Relaxed structures from a DFT study of an adlayer of OH on Ir(100)

They can include metastable forms and reference structures, such as a clean host or a free molecule. Learned potentials proposed many of the starting structures, and made any amorphous part.

A slab (H16Ir80O16), relaxed in rev-vdW-DF2 with the first 48 atoms held:
112
Lattice="10.9144 0 0 0 10.9144 0 0 0 22.5" pbc="T T F"
Ir 0 0 6
Ir 2.729 0 6
Ir 5.457 0 6
Ir 8.186 0 6
Ir 0 2.729 6
Ir 2.729 2.729 6
Ir 5.457 2.729 6
Ir 8.186 2.729 6
Ir 0 5.457 6
Ir 2.729 5.457 6
Ir 5.457 5.457 6
Ir 8.186 5.457 6
Ir 0 8.186 6
Ir 2.729 8.186 6
Ir 5.457 8.186 6
Ir 8.186 8.186 6
Ir 1.364 1.364 7.929
Ir 4.093 1.364 7.929
Ir 6.822 1.364 7.929
Ir 9.55 1.364 7.929
Ir 1.364 4.093 7.929
Ir 4.093 4.093 7.929
Ir 6.822 4.093 7.929
Ir 9.55 4.093 7.929
Ir 1.364 6.822 7.929
Ir 4.093 6.822 7.929
Ir 6.822 6.822 7.929
Ir 9.55 6.822 7.929
Ir 1.364 9.55 7.929
Ir 4.093 9.55 7.929
Ir 6.822 9.55 7.929
Ir 9.55 9.55 7.929
Ir 0 0 9.859
Ir 2.729 0 9.859
Ir 5.457 0 9.859
Ir 8.186 0 9.859
Ir 0 2.729 9.859
Ir 2.729 2.729 9.859
Ir 5.457 2.729 9.859
Ir 8.186 2.729 9.859
Ir 0 5.457 9.859
Ir 2.729 5.457 9.859
Ir 5.457 5.457 9.859
Ir 8.186 5.457 9.859
Ir 0 8.186 9.859
Ir 2.729 8.186 9.859
Ir 5.457 8.186 9.859
Ir 8.186 8.186 9.859
Ir 1.356 1.356 11.821
Ir 4.074 1.37 11.814
Ir 6.812 1.372 11.821
Ir 9.55 1.368 11.82
Ir 1.364 4.081 11.817
Ir 4.081 4.092 11.824
Ir 6.813 4.083 11.809
Ir 9.548 4.092 11.819
Ir 1.355 6.83 11.821
Ir 4.093 6.825 11.82
Ir 6.813 6.813 11.821
Ir 9.532 6.827 11.814
Ir 1.356 9.54 11.809
Ir 4.091 9.549 11.819
Ir 6.821 9.538 11.817
Ir 9.538 9.549 11.824
Ir 0.024 0.021 13.73
Ir 5.495 0.043 13.732
Ir 2.691 2.704 13.681
Ir 5.431 2.746 13.667
Ir 8.177 2.716 13.659
Ir 10.904 2.741 13.67
Ir 2.733 5.429 13.742
Ir 8.215 5.424 13.728
Ir 0.038 5.5 13.731
Ir 5.481 5.479 13.73
Ir 2.72 8.173 13.659
Ir 5.447 8.198 13.67
Ir 8.148 8.162 13.682
Ir 10.888 8.203 13.667
Ir 2.757 10.881 13.728
Ir 8.19 10.887 13.742
O 6.85 0.164 15.295
O 4.123 5.406 15.277
O 6.864 5.414 15.314
O 9.598 5.378 15.278
O 1.392 5.62 15.294
O 4.14 10.835 15.278
O 1.407 10.871 15.314
O 9.58 10.864 15.277
H 6.973 1.102 15.632
O 8.052 2.642 15.636
O 5.289 2.884 15.632
O 10.743 2.944 15.648
H 9.795 4.457 15.634
H 1.515 6.558 15.632
O 2.596 8.098 15.636
O 10.749 8.341 15.632
O 5.287 8.401 15.648
H 4.337 9.914 15.634
O 2.629 2.575 15.691
H 4.265 4.495 15.657
H 6.878 4.503 15.708
O 8.088 8.033 15.691
H 1.421 9.96 15.708
H 9.72 9.953 15.657
H 2.353 1.657 15.918
H 4.4 2.518 15.899
H 7.812 7.115 15.919
H 9.86 7.976 15.9
H 8.964 2.456 15.974
H 0.749 3.037 16
H 3.508 7.913 15.975
H 6.208 8.494 16

A slab (H17Ir80O17), relaxed in rev-vdW-DF2 with the first 48 atoms held:
114
Lattice="10.9144 0 0 0 10.9144 0 0 0 22.5" pbc="T T F"
Ir 0 0 6
Ir 2.729 0 6
Ir 5.457 0 6
Ir 8.186 0 6
Ir 0 2.729 6
Ir 2.729 2.729 6
Ir 5.457 2.729 6
Ir 8.186 2.729 6
Ir 0 5.457 6
Ir 2.729 5.457 6
Ir 5.457 5.457 6
Ir 8.186 5.457 6
Ir 0 8.186 6
Ir 2.729 8.186 6
Ir 5.457 8.186 6
Ir 8.186 8.186 6
Ir 1.364 1.364 7.929
Ir 4.093 1.364 7.929
Ir 6.822 1.364 7.929
Ir 9.55 1.364 7.929
Ir 1.364 4.093 7.929
Ir 4.093 4.093 7.929
Ir 6.822 4.093 7.929
Ir 9.55 4.093 7.929
Ir 1.364 6.822 7.929
Ir 4.093 6.822 7.929
Ir 6.822 6.822 7.929
Ir 9.55 6.822 7.929
Ir 1.364 9.55 7.929
Ir 4.093 9.55 7.929
Ir 6.822 9.55 7.929
Ir 9.55 9.55 7.929
Ir 0 0 9.859
Ir 2.729 0 9.859
Ir 5.457 0 9.859
Ir 8.186 0 9.859
Ir 0 2.729 9.859
Ir 2.729 2.729 9.859
Ir 5.457 2.729 9.859
Ir 8.186 2.729 9.859
Ir 0 5.457 9.859
Ir 2.729 5.457 9.859
Ir 5.457 5.457 9.859
Ir 8.186 5.457 9.859
Ir 0 8.186 9.859
Ir 2.729 8.186 9.859
Ir 5.457 8.186 9.859
Ir 8.186 8.186 9.859
Ir 1.363 1.358 11.793
Ir 4.105 1.373 11.807
Ir 6.857 1.383 11.824
Ir 9.566 1.359 11.824
Ir 1.355 4.1 11.805
Ir 4.077 4.126 11.825
Ir 1.377 6.811 11.809
Ir 6.802 6.827 11.82
Ir 9.533 6.799 11.816
Ir 1.369 9.549 11.791
Ir 9.568 9.547 11.79
Ir 4.1 9.561 11.791
Ir 6.848 9.566 11.799
Ir 6.79 4.109 11.871
Ir 9.513 4.068 11.863
Ir 4.096 6.839 11.86
Ir 2.722 0.001 13.625
Ir 5.498 0.01 13.634
Ir 10.911 5.459 13.647
Ir 0.037 10.91 13.649
Ir 5.476 2.632 13.71
Ir 0.039 2.733 13.724
Ir 2.727 2.714 13.696
Ir 2.702 5.459 13.681
Ir 8.165 5.474 13.694
Ir 10.895 8.15 13.715
Ir 2.679 8.212 13.739
Ir 8.201 8.188 13.726
Ir 5.461 8.265 13.697
Ir 8.259 10.888 13.664
Ir 5.414 5.602 13.845
Ir 8.123 2.684 13.858
O 5.797 4.045 15.114
O 4.053 2.355 15.235
O 6.826 8.378 15.247
O 1.411 2.735 15.296
O 9.622 2.975 15.257
O 9.548 8.034 15.27
O 1.304 8.264 15.286
O 4.06 8.451 15.269
O 2.849 0.064 15.618
H 3.796 1.423 15.556
H 9.726 3.912 15.584
O 10.849 5.465 15.617
H 9.529 7.1 15.626
H 1.106 9.185 15.637
H 6.823 9.317 15.598
H 3.997 9.381 15.62
O 0.166 10.721 15.615
O 8.431 10.722 15.625
O 5.591 10.809 15.606
O 7.321 2.082 15.711
H 1.511 3.636 15.7
H 5.034 3.965 15.737
O 2.574 5.335 15.656
O 8.159 5.571 15.656
O 5.171 6.157 15.802
H 6.076 0.706 15.906
H 8.132 0.716 15.945
H 0.859 5.661 15.935
H 4.888 7.096 15.897
H 10.123 10.659 15.922
H 1.934 0.241 15.956
H 3.454 5.64 16.013
H 7.267 5.866 15.962
H 7.421 2.875 16.271

A slab (H17Ir80O17), relaxed in rev-vdW-DF2 with the first 48 atoms held:
114
Lattice="10.9144 0 0 0 10.9144 0 0 0 22.5" pbc="T T F"
Ir 0 0 6
Ir 2.729 0 6
Ir 5.457 0 6
Ir 8.186 0 6
Ir 0 2.729 6
Ir 2.729 2.729 6
Ir 5.457 2.729 6
Ir 8.186 2.729 6
Ir 0 5.457 6
Ir 2.729 5.457 6
Ir 5.457 5.457 6
Ir 8.186 5.457 6
Ir 0 8.186 6
Ir 2.729 8.186 6
Ir 5.457 8.186 6
Ir 8.186 8.186 6
Ir 1.364 1.364 7.929
Ir 4.093 1.364 7.929
Ir 6.822 1.364 7.929
Ir 9.55 1.364 7.929
Ir 1.364 4.093 7.929
Ir 4.093 4.093 7.929
Ir 6.822 4.093 7.929
Ir 9.55 4.093 7.929
Ir 1.364 6.822 7.929
Ir 4.093 6.822 7.929
Ir 6.822 6.822 7.929
Ir 9.55 6.822 7.929
Ir 1.364 9.55 7.929
Ir 4.093 9.55 7.929
Ir 6.822 9.55 7.929
Ir 9.55 9.55 7.929
Ir 0 0 9.859
Ir 2.729 0 9.859
Ir 5.457 0 9.859
Ir 8.186 0 9.859
Ir 0 2.729 9.859
Ir 2.729 2.729 9.859
Ir 5.457 2.729 9.859
Ir 8.186 2.729 9.859
Ir 0 5.457 9.859
Ir 2.729 5.457 9.859
Ir 5.457 5.457 9.859
Ir 8.186 5.457 9.859
Ir 0 8.186 9.859
Ir 2.729 8.186 9.859
Ir 5.457 8.186 9.859
Ir 8.186 8.186 9.859
Ir 1.354 1.354 11.796
Ir 4.093 1.375 11.818
Ir 6.835 1.381 11.827
Ir 9.563 1.351 11.797
Ir 1.381 4.09 11.82
Ir 9.539 4.086 11.821
Ir 1.387 6.802 11.807
Ir 4.108 6.843 11.833
Ir 6.818 6.822 11.828
Ir 9.552 6.801 11.823
Ir 1.359 9.534 11.796
Ir 9.566 9.548 11.787
Ir 4.089 9.566 11.776
Ir 6.849 9.562 11.808
Ir 4.113 4.107 11.867
Ir 6.795 4.1 11.876
Ir 0.021 10.896 13.648
Ir 2.704 10.894 13.621
Ir 5.466 10.908 13.625
Ir 8.25 0.003 13.661
Ir 2.666 2.718 13.739
Ir 8.199 2.721 13.719
Ir 10.894 2.707 13.737
Ir 0.031 5.438 13.667
Ir 2.745 5.482 13.684
Ir 8.206 5.451 13.679
Ir 10.878 8.13 13.732
Ir 2.667 8.202 13.732
Ir 8.211 8.21 13.726
Ir 5.434 8.27 13.678
Ir 5.395 2.605 13.834
Ir 5.498 5.651 13.825
O 5.331 4.136 15.146
O 6.819 8.508 15.219
O 3.931 2.239 15.297
O 6.895 2.266 15.335
O 1.311 2.794 15.302
O 9.525 2.843 15.313
O 9.527 7.982 15.296
O 1.3 8.246 15.29
O 4.042 8.343 15.258
H 6.672 9.457 15.55
H 3.664 1.286 15.575
H 4.437 4.21 15.585
O 0.155 5.323 15.643
O 8.279 5.447 15.649
H 9.444 7.041 15.624
H 1.106 9.165 15.646
H 3.967 9.262 15.633
O 0.155 10.711 15.618
O 5.576 10.71 15.616
O 2.805 10.901 15.626
O 8.41 10.875 15.649
H 1.173 3.715 15.662
H 9.506 3.773 15.664
O 2.868 5.442 15.681
O 5.724 6.257 15.772
H 6.035 0.597 15.949
H 6.788 3.095 15.86
H 1.013 5.731 15.926
H 7.344 5.684 15.942
H 6.008 7.198 15.851
H 10.119 10.704 15.939
H 1.885 0.168 15.954
H 8.207 0.871 15.956
H 3.483 6.152 15.978

A slab (H17Ir80O17), relaxed in rev-vdW-DF2 with the first 48 atoms held:
114
Lattice="10.9144 0 0 0 10.9144 0 0 0 22.5" pbc="T T F"
Ir 0 0 6
Ir 2.729 0 6
Ir 5.457 0 6
Ir 8.186 0 6
Ir 0 2.729 6
Ir 2.729 2.729 6
Ir 5.457 2.729 6
Ir 8.186 2.729 6
Ir 0 5.457 6
Ir 2.729 5.457 6
Ir 5.457 5.457 6
Ir 8.186 5.457 6
Ir 0 8.186 6
Ir 2.729 8.186 6
Ir 5.457 8.186 6
Ir 8.186 8.186 6
Ir 1.364 1.364 7.929
Ir 4.093 1.364 7.929
Ir 6.822 1.364 7.929
Ir 9.55 1.364 7.929
Ir 1.364 4.093 7.929
Ir 4.093 4.093 7.929
Ir 6.822 4.093 7.929
Ir 9.55 4.093 7.929
Ir 1.364 6.822 7.929
Ir 4.093 6.822 7.929
Ir 6.822 6.822 7.929
Ir 9.55 6.822 7.929
Ir 1.364 9.55 7.929
Ir 4.093 9.55 7.929
Ir 6.822 9.55 7.929
Ir 9.55 9.55 7.929
Ir 0 0 9.859
Ir 2.729 0 9.859
Ir 5.457 0 9.859
Ir 8.186 0 9.859
Ir 0 2.729 9.859
Ir 2.729 2.729 9.859
Ir 5.457 2.729 9.859
Ir 8.186 2.729 9.859
Ir 0 5.457 9.859
Ir 2.729 5.457 9.859
Ir 5.457 5.457 9.859
Ir 8.186 5.457 9.859
Ir 0 8.186 9.859
Ir 2.729 8.186 9.859
Ir 5.457 8.186 9.859
Ir 8.186 8.186 9.859
Ir 1.361 1.364 11.82
Ir 4.083 1.366 11.816
Ir 6.835 1.367 11.822
Ir 1.346 4.071 11.825
Ir 4.087 4.103 11.784
Ir 6.79 4.101 11.792
Ir 9.521 4.091 11.818
Ir 1.342 6.819 11.816
Ir 4.084 6.828 11.784
Ir 6.799 6.815 11.788
Ir 9.527 6.821 11.823
Ir 1.364 9.523 11.833
Ir 9.557 9.538 11.842
Ir 4.089 9.557 11.813
Ir 6.833 9.559 11.82
Ir 9.557 1.378 11.853
Ir 2.732 5.444 13.615
Ir 10.907 5.449 13.647
Ir 5.407 5.486 13.643
Ir 5.445 0.03 13.664
Ir 8.181 0.001 13.678
Ir 2.795 2.718 13.733
Ir 8.185 2.731 13.725
Ir 5.482 2.774 13.728
Ir 8.109 5.451 13.657
Ir 8.181 8.133 13.721
Ir 2.81 8.157 13.733
Ir 5.513 8.255 13.733
Ir 2.739 10.893 13.655
Ir 10.912 10.907 13.654
Ir 0.064 2.79 13.886
Ir 0.056 8.107 13.879
O 0.056 1.204 15.272
O 4.16 2.612 15.287
O 6.84 2.777 15.286
O 1.547 3.094 15.315
O 9.496 3.084 15.264
O 1.551 7.803 15.317
O 9.489 7.79 15.263
O 4.187 8.144 15.283
O 6.867 8.317 15.296
O 0.053 9.692 15.267
H 9.64 4.037 15.546
H 4.361 1.677 15.617
H 1.816 4.042 15.588
O 5.141 5.72 15.635
H 9.676 6.842 15.552
H 1.797 6.861 15.591
H 4.414 7.208 15.618
H 7.064 9.246 15.632
O 2.502 10.827 15.637
O 5.269 0.21 15.652
H 0.962 1.141 15.675
H 7.001 3.7 15.654
O 7.718 5.29 15.665
O 2.499 5.415 15.674
O 10.476 5.45 15.706
H 0.973 9.793 15.65
O 7.978 10.747 15.667
H 6.178 0.372 16.007
H 3.43 5.347 16.022
H 6.067 5.752 15.999
H 3.37 10.588 16.037
H 8.868 10.701 16.073
H 0.39 5.439 16.226
H 8.515 5.458 16.207

A slab (H17Ir80O17), relaxed in rev-vdW-DF2 with the first 48 atoms held:
114
Lattice="10.9144 0 0 0 10.9144 0 0 0 22.5" pbc="T T F"
Ir 0 0 6
Ir 2.729 0 6
Ir 5.457 0 6
Ir 8.186 0 6
Ir 0 2.729 6
Ir 2.729 2.729 6
Ir 5.457 2.729 6
Ir 8.186 2.729 6
Ir 0 5.457 6
Ir 2.729 5.457 6
Ir 5.457 5.457 6
Ir 8.186 5.457 6
Ir 0 8.186 6
Ir 2.729 8.186 6
Ir 5.457 8.186 6
Ir 8.186 8.186 6
Ir 1.364 1.364 7.929
Ir 4.093 1.364 7.929
Ir 6.822 1.364 7.929
Ir 9.55 1.364 7.929
Ir 1.364 4.093 7.929
Ir 4.093 4.093 7.929
Ir 6.822 4.093 7.929
Ir 9.55 4.093 7.929
Ir 1.364 6.822 7.929
Ir 4.093 6.822 7.929
Ir 6.822 6.822 7.929
Ir 9.55 6.822 7.929
Ir 1.364 9.55 7.929
Ir 4.093 9.55 7.929
Ir 6.822 9.55 7.929
Ir 9.55 9.55 7.929
Ir 0 0 9.859
Ir 2.729 0 9.859
Ir 5.457 0 9.859
Ir 8.186 0 9.859
Ir 0 2.729 9.859
Ir 2.729 2.729 9.859
Ir 5.457 2.729 9.859
Ir 8.186 2.729 9.859
Ir 0 5.457 9.859
Ir 2.729 5.457 9.859
Ir 5.457 5.457 9.859
Ir 8.186 5.457 9.859
Ir 0 8.186 9.859
Ir 2.729 8.186 9.859
Ir 5.457 8.186 9.859
Ir 8.186 8.186 9.859
Ir 1.383 1.334 11.774
Ir 4.088 1.362 11.829
Ir 6.83 1.369 11.806
Ir 9.556 1.362 11.819
Ir 1.345 4.068 11.832
Ir 4.068 4.104 11.787
Ir 6.783 4.105 11.837
Ir 9.522 4.085 11.814
Ir 1.367 6.817 11.828
Ir 4.118 6.804 11.825
Ir 6.823 6.812 11.812
Ir 9.555 6.822 11.826
Ir 1.342 9.538 11.842
Ir 4.085 9.543 11.815
Ir 9.558 9.53 11.835
Ir 6.838 9.557 11.798
Ir 2.748 5.426 13.639
Ir 5.471 0.01 13.652
Ir 0.003 0.099 13.67
Ir 5.509 2.649 13.716
Ir 2.739 2.712 13.692
Ir 8.183 2.712 13.67
Ir 8.181 5.446 13.667
Ir 10.898 5.44 13.653
Ir 2.752 8.154 13.728
Ir 8.183 8.152 13.714
Ir 5.489 8.258 13.705
Ir 2.716 10.905 13.654
Ir 8.177 10.902 13.663
Ir 10.866 2.81 13.753
Ir 5.456 5.535 13.809
Ir 0.049 8.136 13.914
O 5.943 4.018 15.138
O 4.109 2.387 15.238
O 1.405 3.041 15.237
O 4.124 8.41 15.227
O 10.486 1.421 15.276
O 1.512 7.745 15.317
O 9.46 7.883 15.298
O 6.844 8.296 15.283
O 0.121 9.778 15.258
O 5.382 0.063 15.645
H 4.194 1.45 15.577
H 1.559 3.967 15.597
O 2.549 5.384 15.636
O 10.855 5.41 15.616
H 1.644 6.778 15.595
H 9.393 6.953 15.63
H 7 9.223 15.629
H 1.055 9.892 15.623
O 2.585 10.758 15.635
O 8.149 2.74 15.652
O 8.237 5.377 15.654
H 4.385 7.492 15.67
O 8.091 10.701 15.652
H 0.392 1.538 15.816
H 5.201 3.92 15.783
O 5.045 6.198 15.789
H 8.881 2.151 15.944
H 8.084 4.41 15.89
H 9.92 5.175 15.877
H 3.329 10.182 15.931
H 6.27 0.326 15.981
H 3.451 5.519 16.025
H 8.959 10.373 15.973
H 5.932 6.32 16.19

A slab (H18Ir80O18), relaxed in rev-vdW-DF2 with the first 48 atoms held:
116
Lattice="10.9144 0 0 0 10.9144 0 0 0 22.5" pbc="T T F"
Ir 0 0 6
Ir 2.729 0 6
Ir 5.457 0 6
Ir 8.186 0 6
Ir 0 2.729 6
Ir 2.729 2.729 6
Ir 5.457 2.729 6
Ir 8.186 2.729 6
Ir 0 5.457 6
Ir 2.729 5.457 6
Ir 5.457 5.457 6
Ir 8.186 5.457 6
Ir 0 8.186 6
Ir 2.729 8.186 6
Ir 5.457 8.186 6
Ir 8.186 8.186 6
Ir 1.364 1.364 7.929
Ir 4.093 1.364 7.929
Ir 6.822 1.364 7.929
Ir 9.55 1.364 7.929
Ir 1.364 4.093 7.929
Ir 4.093 4.093 7.929
Ir 6.822 4.093 7.929
Ir 9.55 4.093 7.929
Ir 1.364 6.822 7.929
Ir 4.093 6.822 7.929
Ir 6.822 6.822 7.929
Ir 9.55 6.822 7.929
Ir 1.364 9.55 7.929
Ir 4.093 9.55 7.929
Ir 6.822 9.55 7.929
Ir 9.55 9.55 7.929
Ir 0 0 9.859
Ir 2.729 0 9.859
Ir 5.457 0 9.859
Ir 8.186 0 9.859
Ir 0 2.729 9.859
Ir 2.729 2.729 9.859
Ir 5.457 2.729 9.859
Ir 8.186 2.729 9.859
Ir 0 5.457 9.859
Ir 2.729 5.457 9.859
Ir 5.457 5.457 9.859
Ir 8.186 5.457 9.859
Ir 0 8.186 9.859
Ir 2.729 8.186 9.859
Ir 5.457 8.186 9.859
Ir 8.186 8.186 9.859
Ir 1.356 1.359 11.803
Ir 4.082 1.366 11.807
Ir 6.846 1.366 11.811
Ir 9.571 1.366 11.832
Ir 1.387 4.115 11.796
Ir 4.095 4.122 11.8
Ir 9.52 4.08 11.816
Ir 1.39 6.827 11.827
Ir 4.126 6.826 11.811
Ir 6.817 6.81 11.802
Ir 9.546 6.812 11.823
Ir 6.849 9.549 11.796
Ir 9.582 9.543 11.829
Ir 4.078 9.552 11.791
Ir 6.789 4.079 11.859
Ir 1.337 9.546 11.851
Ir 5.488 -0.001 13.625
Ir 0.015 5.454 13.625
Ir 2.734 10.896 13.641
Ir 5.434 2.611 13.708
Ir 2.729 2.735 13.704
Ir 0.017 2.81 13.658
Ir 8.171 5.421 13.655
Ir 2.787 5.466 13.669
Ir 2.726 8.194 13.713
Ir 8.141 8.156 13.724
Ir 5.435 8.265 13.692
Ir 8.222 10.896 13.65
Ir 0.064 0.2 13.818
Ir 8.065 2.657 13.84
Ir 5.505 5.596 13.814
Ir 10.832 8.074 13.844
O 5.666 4.021 15.125
O 10.749 9.618 15.129
O 4.017 2.277 15.243
O 9.574 2.976 15.199
O 1.372 3.064 15.235
O 9.38 7.685 15.3
O 1.415 7.762 15.278
O 4.058 8.421 15.277
O 6.779 8.449 15.259
H 9.822 9.83 15.546
H 3.791 1.335 15.55
H 9.499 3.901 15.56
H 1.163 4.014 15.554
O 0.19 5.293 15.615
O 2.93 5.421 15.615
H 9.165 6.728 15.581
H 3.976 9.358 15.609
H 6.725 9.404 15.579
O 8.44 10.576 15.615
O 5.617 10.82 15.598
O 2.836 10.886 15.626
O 7.315 2.042 15.693
H 4.841 3.979 15.674
O 8.262 5.399 15.658
O 0.353 0.79 15.755
H 0.598 1.743 15.837
O 5.528 6.2 15.785
H 1.314 8.577 15.829
H 1.893 0.221 15.915
H 6.163 0.701 15.857
H 3.749 5.913 15.905
H 0.825 5.991 15.905
H 5.749 7.148 15.91
H 8.405 0.564 16.023
H 7.339 5.591 15.976
H 7.175 2.877 16.18

A slab (H18Ir80O18), relaxed in rev-vdW-DF2 with the first 48 atoms held:
116
Lattice="10.9144 0 0 0 10.9144 0 0 0 22.5" pbc="T T F"
Ir 0 0 6
Ir 2.729 0 6
Ir 5.457 0 6
Ir 8.186 0 6
Ir 0 2.729 6
Ir 2.729 2.729 6
Ir 5.457 2.729 6
Ir 8.186 2.729 6
Ir 0 5.457 6
Ir 2.729 5.457 6
Ir 5.457 5.457 6
Ir 8.186 5.457 6
Ir 0 8.186 6
Ir 2.729 8.186 6
Ir 5.457 8.186 6
Ir 8.186 8.186 6
Ir 1.364 1.364 7.929
Ir 4.093 1.364 7.929
Ir 6.822 1.364 7.929
Ir 9.55 1.364 7.929
Ir 1.364 4.093 7.929
Ir 4.093 4.093 7.929
Ir 6.822 4.093 7.929
Ir 9.55 4.093 7.929
Ir 1.364 6.822 7.929
Ir 4.093 6.822 7.929
Ir 6.822 6.822 7.929
Ir 9.55 6.822 7.929
Ir 1.364 9.55 7.929
Ir 4.093 9.55 7.929
Ir 6.822 9.55 7.929
Ir 9.55 9.55 7.929
Ir 0 0 9.859
Ir 2.729 0 9.859
Ir 5.457 0 9.859
Ir 8.186 0 9.859
Ir 0 2.729 9.859
Ir 2.729 2.729 9.859
Ir 5.457 2.729 9.859
Ir 8.186 2.729 9.859
Ir 0 5.457 9.859
Ir 2.729 5.457 9.859
Ir 5.457 5.457 9.859
Ir 8.186 5.457 9.859
Ir 0 8.186 9.859
Ir 2.729 8.186 9.859
Ir 5.457 8.186 9.859
Ir 8.186 8.186 9.859
Ir 1.348 1.359 11.804
Ir 4.08 1.361 11.826
Ir 6.818 1.356 11.825
Ir 9.564 1.368 11.797
Ir 1.397 4.097 11.799
Ir 4.125 4.092 11.841
Ir 6.793 4.084 11.843
Ir 9.531 4.098 11.783
Ir 1.395 6.819 11.816
Ir 4.13 6.819 11.801
Ir 6.821 6.809 11.803
Ir 9.557 6.822 11.819
Ir 4.066 9.552 11.796
Ir 6.849 9.551 11.806
Ir 9.577 9.559 11.838
Ir 1.33 9.54 11.851
Ir 0.027 5.44 13.623
Ir 8.188 5.43 13.635
Ir 2.696 10.885 13.649
Ir 5.452 10.891 13.639
Ir 8.215 0.002 13.655
Ir 2.691 2.734 13.723
Ir 8.166 2.73 13.702
Ir 10.879 2.805 13.673
Ir 2.781 5.461 13.661
Ir 2.739 8.185 13.708
Ir 5.46 8.236 13.674
Ir 8.176 8.191 13.719
Ir 0.006 0.169 13.795
Ir 5.518 5.615 13.807
Ir 10.878 8.04 13.833
Ir 5.393 2.556 13.877
O 5.335 4.113 15.12
O 10.868 9.566 15.143
O 1.314 3.017 15.236
O 3.897 2.224 15.324
O 6.925 2.311 15.287
O 9.498 2.958 15.252
O 1.466 7.678 15.289
O 9.411 7.691 15.303
O 4.088 8.348 15.262
O 6.831 8.491 15.256
H 4.428 4.235 15.545
H 3.558 1.286 15.583
H 7.255 1.387 15.556
H 9.344 3.886 15.6
H 1.098 3.98 15.552
O 0.216 5.25 15.615
O 3.006 5.335 15.637
O 8.327 5.392 15.63
H 9.167 6.736 15.586
H 4.151 9.281 15.613
H 6.68 9.429 15.591
H 10.002 9.55 15.624
O 5.468 10.6 15.643
O 8.286 0.113 15.66
O 2.697 10.908 15.654
O 0.086 0.798 15.773
O 5.749 6.216 15.755
H 6.054 7.15 15.841
H 1.762 0.231 15.929
H 9.146 0.548 15.918
H 0.337 1.743 15.878
H 0.85 5.949 15.901
H 3.604 6.059 15.939
H 1.39 8.486 15.852
H 7.385 5.523 15.954
H 5.46 0.523 16.143

A slab (H18Ir80O18), relaxed in rev-vdW-DF2 with the first 48 atoms held:
116
Lattice="10.9144 0 0 0 10.9144 0 0 0 22.5" pbc="T T F"
Ir 0 0 6
Ir 2.729 0 6
Ir 5.457 0 6
Ir 8.186 0 6
Ir 0 2.729 6
Ir 2.729 2.729 6
Ir 5.457 2.729 6
Ir 8.186 2.729 6
Ir 0 5.457 6
Ir 2.729 5.457 6
Ir 5.457 5.457 6
Ir 8.186 5.457 6
Ir 0 8.186 6
Ir 2.729 8.186 6
Ir 5.457 8.186 6
Ir 8.186 8.186 6
Ir 1.364 1.364 7.929
Ir 4.093 1.364 7.929
Ir 6.822 1.364 7.929
Ir 9.55 1.364 7.929
Ir 1.364 4.093 7.929
Ir 4.093 4.093 7.929
Ir 6.822 4.093 7.929
Ir 9.55 4.093 7.929
Ir 1.364 6.822 7.929
Ir 4.093 6.822 7.929
Ir 6.822 6.822 7.929
Ir 9.55 6.822 7.929
Ir 1.364 9.55 7.929
Ir 4.093 9.55 7.929
Ir 6.822 9.55 7.929
Ir 9.55 9.55 7.929
Ir 0 0 9.859
Ir 2.729 0 9.859
Ir 5.457 0 9.859
Ir 8.186 0 9.859
Ir 0 2.729 9.859
Ir 2.729 2.729 9.859
Ir 5.457 2.729 9.859
Ir 8.186 2.729 9.859
Ir 0 5.457 9.859
Ir 2.729 5.457 9.859
Ir 5.457 5.457 9.859
Ir 8.186 5.457 9.859
Ir 0 8.186 9.859
Ir 2.729 8.186 9.859
Ir 5.457 8.186 9.859
Ir 8.186 8.186 9.859
Ir 1.387 1.385 11.787
Ir 4.114 1.381 11.831
Ir 6.857 1.392 11.839
Ir 9.565 1.399 11.816
Ir 1.346 4.091 11.837
Ir 4.057 4.122 11.775
Ir 6.797 4.088 11.817
Ir 1.358 6.825 11.796
Ir 9.513 6.823 11.814
Ir 4.087 6.858 11.837
Ir 6.794 6.854 11.831
Ir 9.569 9.543 11.784
Ir 1.373 9.557 11.771
Ir 4.114 9.556 11.823
Ir 6.848 9.557 11.832
Ir 9.514 4.076 11.851
Ir 2.689 0 13.627
Ir 5.413 5.404 13.637
Ir 2.714 5.468 13.645
Ir 10.9 5.47 13.631
Ir 0.037 10.832 13.586
Ir 8.272 10.902 13.646
Ir 5.519 0.027 13.658
Ir 2.726 2.713 13.718
Ir 8.137 5.484 13.654
Ir 0.007 8.191 13.735
Ir 2.706 8.216 13.73
Ir 8.223 8.196 13.747
Ir 5.469 2.662 13.758
Ir 8.129 2.726 13.859
Ir 0.051 2.754 13.917
Ir 5.421 8.267 13.91
O 0.012 1.038 15.227
O 4.042 2.31 15.218
O 5.629 4.128 15.201
O 5.367 6.637 15.245
O 1.369 8.051 15.153
O 9.553 3.229 15.301
O 9.591 8.046 15.299
O 3.953 8.631 15.313
O 6.915 8.558 15.29
O 1.516 3.105 15.354
H 3.801 1.373 15.539
H 6.549 4.356 15.543
O 2.93 0.022 15.617
H 9.995 0.832 15.588
H 1.71 4.05 15.603
H 9.711 4.196 15.564
O 7.89 5.425 15.645
O 10.6 5.598 15.643
H 9.745 7.099 15.616
H 6.885 9.511 15.601
H 3.757 9.604 15.589
O 5.668 10.893 15.631
O 8.559 10.908 15.614
O 2.629 5.643 15.656
H 4.473 6.544 15.668
O 7.343 2.204 15.754
H 2.196 6.524 15.801
H 6.059 0.834 15.934
H 8.026 0.811 15.891
H 7.366 6.208 15.924
H 0.558 5.625 16.09
H 2.091 10.787 16.157
H 7.877 2.75 16.367
H 1.027 9.122 16.54
O 1.016 9.89 17.162
H 0.089 10.185 17.171
